Computed values

Na2LiGaI4 (space group I4/mmm) by GGA-PBEsol (remark: doubtful: the cell and its end members may not have kept one structure) => mixing energy relative to Na3GaI4 and Li3GaI4 in the I4/mmm structure 5.129 meV atom⁻¹
tetragonal GaLi2NaI4 (space group I4/mmm) by PET-OMat-S (machine-learned potential) (remark: doubtful: the cell and its end members may not have kept one structure) => mixing energy relative to Na3GaI4 and Li3GaI4 in the I4/mmm structure 16.28 meV atom⁻¹